Computed values

m-hafnium dioxide, Cu in an interstitial position (Cuᵢ), in the q = +1 charge state
functional: r2SCAN meta-GGA
remark: such values missed their lab check, which had only other elements; the frozen core may make Hf's shifts 10 to 20% too large
initial-state Hf 4f binding-energy shift from the perfect crystal (one atom 2.6 Å from the defect's centre): 0.15 eV
initial-state Hf 4f binding-energy shift from the perfect crystal (one atom 2.7 Å from the defect's centre, the lower in value of 2 sorts there): 0.24 eV
initial-state Hf 4f binding-energy shift from the perfect crystal (one atom 2.7 Å from the defect's centre, the higher in value of 2 sorts there): 0.31 eV
initial-state Hf 4f binding-energy shift from the perfect crystal (one atom 2.8 Å from the defect's centre): 0.29 eV
initial-state Hf 4f binding-energy shift from the perfect crystal (one atom 2.9 Å from the defect's centre): 0.22 eV
initial-state Hf 4f binding-energy shift from the perfect crystal (one atom 3.2 Å from the defect's centre): 0.30 eV